Computed values

tetragonal HfO2:Ce (P42/nmc, Ce at 12.5% of cations), epitaxially strained to the (111) plane of the polar phase at -2% biaxial strain, in its own lowest-energy orientation, single Hf28Ce4O64 SQS by r2SCAN+rVV10 (remark: the tetragonal cell is distorted, and is tetragonal only on average) -> cell volume normalised by the number of cation sites 34.51 Å^3, in-plane film stress, averaged over the two in-plane directions (tensile > 0) 0.9 GPa
antipolar o-Hf0.5Zr0.5O2 (Pbca) containing 6.25% La and 3.12% Ti on a cation basis plus compensating V_O on 1.56% of the O sublattice, fully relaxed, single Zr15Hf14La2TiO63 SQS by r2SCAN+rVV10 -> cell volume normalised by the number of cation sites 33.79 Å^3
B-doped wurtzite AlN (8.33% of cations replaced), dopants in full columns along [0001], fully relaxed Al44B4N48 supercell by r2SCAN+rVV10 -> cell volume normalised by the number of cation sites 19.89 Å^3, lattice constant ratio (c/a) 1.599, mean u parameter 0.3819
polar orthorhombic (Pca21) ZrO2 with Ti on 6.25% of the cation sites, (001) film at 0% biaxial strain, one quasi-random Zr30Ti2O64 cell, uniform polarization reversal with the polar and spacer layers swapping roles by r2SCAN+rVV10 -> transition-state cell volume normalized per cation site 33.72 Å^3, calculated energy gap (at the transition state) 3.61 eV
wurtzite GaN co-doped with Zn (6.25% of cation sites) and Mo (2.08% of cation sites), zero stress, single Ga44Zn3MoN48 SQS, homogeneous polarization switching via the nonpolar h-BN-like phase by r2SCAN+rVV10 -> transition-state cell volume normalized per cation site 22.35 Å^3, saddle-point c/a ratio 1.427, calculated energy gap (at the transition state) 1.25 eV
Sm-substituted polar orthorhombic ZrO2 with Sm on 6.25% of cation sites and 1.56% of the O sites vacant to compensate it, stress-free, one SQS (Zr30Sm2O63), homogeneous switching, polar layers become spacers and spacers become polar by r2SCAN+rVV10 (remark: 4f levels left out) -> transition-state cell volume normalized per cation site 34.40 Å^3, calculated energy gap (at the transition state) 3.95 eV
wurtzite-structure Al0.67Sc0.33N with 16.7% of its cation sites occupied by In, σ = 0, Al24Sc16In8N48 SQS (one configuration), lowest path found for P reversal of 48 f.u., no constraint on the path by r2SCAN+rVV10 -> transition-state cell volume normalized per cation site 24.78 Å^3, saddle-point c/a ratio 1.503, calculated energy gap (at the transition state) 2.67 eV
rock salt Al0.83Sc0.17N with In on 16.7% of the cation sites, stress-free, one quasi-random Al32Sc8In8N48 cell by r2SCAN+rVV10 -> cell volume normalised by the number of cation sites 19.12 Å^3
Hf0.5Zr0.5O2 in the monoclinic P21/c phase, epitaxially strained to the (111) plane of the polar phase at -2% biaxial strain, in its own lowest-energy orientation, single Hf16Zr16O64 SQS by r2SCAN+rVV10 (remark: the monoclinic phase is strongly distorted) -> cell volume normalised by the number of cation sites 34.49 Å^3, in-plane film stress, averaged over the two in-plane directions (tensile > 0) -3.0 GPa
tetragonal (P42/nmc) ZrO2:La with La at a cation-site fraction of 12.5% and compensating V_O at an O-site fraction of 3.12%, epitaxially strained to the (111) plane of the polar phase at +2% biaxial strain, in its own lowest-energy orientation, single Zr28La4O62 SQS by r2SCAN+rVV10 (remark: the tetragonal cell is distorted, and is tetragonal only on average) -> cell volume normalised by the number of cation sites 35.64 Å^3, in-plane film stress, averaged over the two in-plane directions (tensile > 0) 4.3 GPa
wurtzite AlN:O with 12.5% anion-site substitution and 4.17% of cation sites vacant for charge compensation, no applied stress, Al46N42O6 supercell, polarity inversion in 48 f.u. via the lowest-energy unconstrained route found by r2SCAN+rVV10 -> transition-state cell volume normalized per cation site 21.04 Å^3, saddle-point c/a ratio 1.610, calculated energy gap (at the transition state) 4.32 eV
polar orthorhombic (Pca21) Hf0.5Zr0.5O2 with Mg on 3.12% of the cation sites and compensating vacancies on 1.56% of the O sites, (111) film at +1% biaxial strain, one quasi-random Zr16Hf15MgO63 cell, uniform polarization reversal through the tetragonal structure by r2SCAN+rVV10 (remark: the tetragonal structure is distorted) -> transition-state cell volume normalized per cation site 33.70 Å^3, calculated energy gap (at the transition state) 4.57 eV
scandium-doped AlN, hexagonal BN-like polymorph with planarity enforced, 16.7% cation-site doping, fully relaxed, single Al40Sc8N48 SQS by r2SCAN+rVV10 -> cell volume normalised by the number of cation sites 20.58 Å^3, lattice constant ratio (c/a) 1.254
Si-doped monoclinic HfO2 (P21/c) with 6.25% of cation sites substituted, epitaxially strained to the (111) plane of the polar phase at -2% biaxial strain, in its own lowest-energy orientation, single Hf30Si2O64 SQS by r2SCAN+rVV10 (remark: the monoclinic phase is strongly distorted) -> cell volume normalised by the number of cation sites 33.86 Å^3, in-plane film stress, averaged over the two in-plane directions (tensile > 0) -2.3 GPa
antipolar Pbca phase of ZrO2 with Sb substituted on 6.25% of the cation sites and 1.56% of the O sites vacant for charge compensation, fully relaxed, single Zr30Sb2O63 SQS by r2SCAN+rVV10 -> cell volume normalised by the number of cation sites 33.98 Å^3
wurtzite-structure AlN with 16.7% of its cation sites occupied by In, zero stress, single Al40In8N48 SQS, homogeneous polarization switching via the nonpolar h-BN-like phase by r2SCAN+rVV10 -> transition-state cell volume normalized per cation site 21.10 Å^3, saddle-point c/a ratio 1.290, calculated energy gap (at the transition state) 2.72 eV